PW6B95-D3(BJ)//ωB97X-D3(BJ) run on homogeneous gas reaction CoCl₂ + SiH₃ → CoCl + SiH₃Cl (abstraction route) (remark: the same calculation in ωB97M-V missed its lab check on transition metals' reaction enthalpies) finished: reaction enthalpy at 298 K = -59.8 kJ/mol
harmonic transition-state theory on rev-vdW-DF2 run on the reaction AlH* → Al* + H* on Al/Ni-terminated NiAl(110) (remark: this method missed its lab check on barriers) finished: log10 of the forward rate constant in s⁻¹ (200 °C) = 7.1, log10 of the forward rate constant in s⁻¹ (300 °C) = 8.2, log10 of the forward rate constant in s⁻¹ (400 °C) = 8.9, log10 of the backward rate constant in s⁻¹ (300 °C, per site at unit coverages) = 10.9
r²SCAN+rVV10 run on antipolar orthorhombic (Pbca) ZrO2 with Si on 18.8% of the cation sites, stress-free, one quasi-random Zr26Si6O64 cell finished: volume per cation site = 33.22 Å³
ωB97M-V//ωB97X-D3(BJ) run on gas-phase abstraction Ru(C6H6)(chd) + OH → Ru(cyclo[CH2CHCHCHCHCH])(C6H6) + H2O, chd: 1,3-cyclohexadiene finished: Eckart tunneling factor at the highest transition state (100 °C) = 1, Eckart tunneling factor at the highest transition state (200 °C) = 1, Eckart tunneling factor at the highest transition state (300 °C) = 1, Eckart tunneling factor at the highest transition state (400 °C) = 1
r²SCAN+rVV10 on rescaled r²SCAN geometries run on cubic Rh [Fm3̄m], interstitial He (Heᵢ), alternative low-energy site, He coordinated by 4 Rh, 1.65 Å from the nearest ideal Rh position (remark: not checked against measurements) finished: relative energy (above r2SCAN's most stable site, which has He next to 6 Rh; without zero-point energy) = 0.17 eV
scalar-relativistic PBE0 run on an isolated pair of neutral Ga and In atoms, lowest electronic state found, relative to the separate atoms (remark: not checked against measurements) finished: interaction energy (0.3 Å apart) = 9349.3 eV, interaction energy (0.35 Å apart) = 6262.9 eV, interaction energy (0.4 Å apart) = 4398.1 eV, interaction energy (0.45 Å apart) = 3145.0 eV, interaction energy (0.5 Å apart) = 2235.5 eV, interaction energy (0.6 Å apart) = 1204.8 eV
PBEsol on HSE06 geometries run on monoclinic ZrHfO₄ [Pc], vacant O site (VO), polar orthorhombic phase, Hf and Zr in alternate (001) planes, charge -1, spin 1/2, on the O site with 2 Hf and 2 Zr at a mean 2.19 Å, about C1 symmetry, nucleus: Hf with 6 O at 2.05 to 2.21 Å, 3.26 Å from the atom with the most spin (remark: hardly checked against measurements for such a metal; the isotropic part lacks core polarization) finished: isotropic ¹⁷⁷Hf hyperfine coupling a = 1.55 MHz, axial ¹⁷⁷Hf hyperfine coupling b (A∥ = a + 2b) = 3.87 MHz
HSE run on cubic In₂O₃, vacant In site (VIn), minimum-energy configuration at every charge state (remark: not checked against measurements) finished: relaxation volume (charge 0) = 3.1 Å³
r²SCAN run on low-density amorphous structure of InGaZnO₄ at 5.53 grams per cubic centimetre, Ga atom (bonded to 4 O; 3.70 Å from the defect) at an O vacancy holding one H (charge -1; as H on metal; the missing O was bonded to 2 In and 1 Zn; nearest metals Zn at 1.7 Å, In at 1.7 Å, In at 2.3 Å, Zn at 3.2 Å and In at 3.3 Å) (remark: not checked against measurements; a learned potential made the glass; metals trap two of the electrons, and in HSE06 such forms are almost never as stable as charge +1; without the cell's charged background, about 0.2 eV higher per unit of positive charge; with the core hole its sign may differ) finished: initial-state Ga 1s binding-energy shift (relative to its element's mean in the defect-free film) = 0.33 eV, initial-state Ga 1s binding-energy shift (relative to the same atom without the defect) = -0.18 eV
RPBE run on B20 CoSi, Ni incorporated on the Co sublattice (NiCo) (remark: not checked against measurements) finished: relaxation volume = 0.7 Å³, slope of the formation energy with tensile biaxial strain in the (001) plane = -11 meV/%, slope of the formation energy with tensile strain under uniaxial stress along [100] = -4 meV/%
transition-state theory on rev-vdW-DF2//r²SCAN+rVV10 run on Ru (0001), bare, reaction [C6H15O3Si]* + Ru(PhEt)(Et-chd) → [C6H15O3Si]Ru(PhEt)* + Et-chd (Ru(PhEt)(Et-chd) = (1-ethyl-1,4-cyclohexadiene)(ethylbenzene)ruthenium) at a full inhibitor layer of trimethoxy(propyl)silane (bound by Si(nPr)(OMe)3 → SiC6H15O3* + ½ H2; 1.9 per nm²), less one molecule per cell,, 1.57 nm² slab cell, gas phase at 10 Pa (remark: not checked against measurements; from a constrained structure, not a true saddle; the constraint may raise the top; with estimated vibrations) finished: log10 of the rate constant of the reaction from the adsorbed state in s⁻¹ (250 °C) = -23.3
PBE0-D3(BJ)/SMD//B3LYP-D4 with 12 explicit outer waters run on loss of one H⁺ and 2 H₂O from [Pb(C₃H₄N₂)(H₂O)₅]²⁺ to give [Pb(C₃H₄N₂)(OH)(H₂O)₂]⁺ in aqueous solution, ligand, in any protonation state: pyrazole (remark: the same calculation in ωB97M-V/SMD missed its lab check; the method's mean absolute error on like measurements is 2.2 log units) finished: pKa at 25 °C = 5.1
RPBE ΔSCF on r²SCAN+rVV10 geometries run on bare (110)-oriented tungsten surface, F atom (in F3Si; bonded to Si, and to W of the surface; one of 2 alike) of reacted SiF4 (split into F3Si (on W) and F (on W)), surface coverage 0.88 nm⁻² (remark: not checked against measurements; other products may be lower) finished: core-level F 1s binding-energy shift (relative to F bonded to Si in gaseous SiF4, after adding the adsorbate-free surface's work function) = -3.95 eV
LDA on r²SCAN geometries run on cubic TaC [Fm3̄m], slip by 1/2[11̄0] on the (111) plane (remark: not checked against measurements) finished: unstable stacking fault energy (also relaxed sideways) = 1761 mJ/m²
rev-vdW-DF2 on r²SCAN+rVV10 geometries run on one calcium atom on a free-standing, defect-free graphene sheet (remark: not checked against measurements; assumes that the spin changes freely) finished: barrier to pass through the sheet from where it lands = 10.78 eV
ωB97M-V//ωB97X-D3(BJ) run on gas-phase dissociation ZnCl2(PH3)⁺ (in loosely held pieces) → ZnCl(PH3) + Cl⁺ (remark: not checked against measurements; DFT may falsely share the charge between the ion's pieces) finished: dissociation energy at 0 K = 7.97 eV
ωB97X-D3(BJ) run on the reactant complex of the gas-phase oxygen transfer MoOCl3 + CO → MoCl3 + CO2, doublet finished: Mo-O distance (bond that the reaction breaks) = 1.64 Å, Mo-O Mayer bond order (bond that the reaction breaks) = 2.14, C-O distance (bond that the reaction forms) = 2.85 Å, C-O Mayer bond order (bond that the reaction forms) = 0.00
ωB97X-D3(BJ) run on gaseous PdCl, name: palladium monochloride finished: zero-point energy = 0.022 eV, harmonic wavenumber = 359 cm-1
HSE run on α-Al₂O₃, interstitial Ir (Irᵢ), total magnetization (μB): 0 for q = +3, 1 for q = +2, metastable minimum for q = +2 (remark: the same atoms are lower as another defect) finished: mass-weighted displacement ΔQ between the charge states (+3/+2) = 2.03 amu^½ Å, largest displacement of an atom between the charge states (+3/+2) = 0.24 Å
r²SCAN run on hexagonal SiC [P6₃mc], 4H, uniaxial compressive stress along [0001] finished: transverse strain (perpendicular to the load and to [2-1-10], at 0.8% compressive strain) = 0.1 %, transverse strain (perpendicular to the load and to [2-1-10], at 2% compressive strain) = 0.2 %, transverse strain (perpendicular to the load and to [2-1-10], at 4% compressive strain) = 0.4 %, transverse strain (perpendicular to the load and to [2-1-10], at 6% compressive strain) = 0.6 %, transverse strain (perpendicular to the load and to [2-1-10], at 8% compressive strain) = 0.9 %, transverse strain (perpendicular to the load and to [2-1-10], at 10% compressive strain) = 1.3 %
rev-vdW-DF2 run on the reaction CH2CCH2* + O* → CH2CCH* + OH* on Ir(211) (remark: this method missed its lab check) finished: activation barrier from the separately adsorbed reactants = 1.77 eV
transition-state theory on optB88-vdW//r²SCAN+rVV10 (no better than guessing on published processes) run on clean (110) surface of tungsten in comparison with amorphous SiO₂ bearing 4.1 OH per square nanometer, initial uptake of MoOCl4 with no inhibitor, precursor supplied at 10 Pa (remark: r2SCAN+rVV10 missed its lab check on sticking probabilities; first steps on ideal surfaces, not a film's selectivity; one patch of a glass that a learned potential made; the slab has a lower form; this approach missed its lab check on selectivity; uptake on W(110) may be too high) finished: log10 of the uptake rate on W(110) over that on SiO2 (250 °C) = 1.1, log10 of the uptake rate on W(110) over that on SiO2 (400 °C) = 1.9, log10 of the uptake rate on W(110) over that on SiO2 (550 °C) = 2.4
r²SCAN-D4//ωB97X-D3(BJ) run on gas-phase dissociative ionization e⁻ + SnMe2I → SnMeI + CH3⁺ + 2 e⁻ (remark: not checked against measurements) finished: thermochemical threshold energy at 0 K = 11.49 eV
harmonic transition-state theory on RPBE//rev-vdW-DF2 run on surface reaction SiI_ads → I_ads + Si_ads on the Si termination of IrSi(011) (unit cell with b < a < c) finished: log10 of the backward rate constant in s⁻¹ (300 °C, per site at unit coverages) = 9.3